Computed values

1. V₂ReO₆ in P3̄1m, trigonal: r2SCAN shear elastic modulus 127 GPa, Young modulus 330 GPa
2. TmMgPd₂H₃ in R3̄m, rhombohedral: r2SCAN density ρ 8.46 g/cm3, DOS at EF 0.243 per eV per atom
3. ThTiI₆ in R3̄, rhombohedral: r2SCAN+rVV10 density ρ 5.44 g/cm3, decomposition energy (negative if stable) 68 meV/atom, cohesive energy 3.65 eV atom⁻¹
4. La₃MnON₄ in I4/mcm, tetragonal: PBE density ρ 6.86 g/cm3, decomposition energy (negative if stable) -35 meV/atom, cohesive energy 6.03 eV atom⁻¹, DOS at EF 0.11 per eV per atom
5. NiCuAl₃ in P3m1, trigonal: r2SCAN shear elastic modulus 95 GPa, Young modulus 230 GPa
6. Na2PbO3 in C2/c: HSE06 calculated energy band gap 1.8 eV
7. Li₂AgAlP₂ in P4̄m2, tetragonal: r2SCAN cell volume per atom 16 Å³ per atom
8. Sn₃Ir₂Te₃ in R3̄, rhombohedral: r2SCAN+rVV10 ΔHf -0.4 eV atom⁻¹
9. AlVO₄ in F4̄3m, cubic, nonmagnetic calculation: r2SCAN+U cell volume per atom 21 Å³ per atom
10. ScBN₂ in R3̄m, rhombohedral: r2SCAN ΔHf -1.6 eV atom⁻¹
11. Cs₂TiGe₃O₉ in P6₃/m, hexagonal: r2SCANh ΔHf -2.2 eV atom⁻¹
12. Sm₃B₂N₄ in Immm, orthorhombic: PBE cell volume per atom 13 Å³ per atom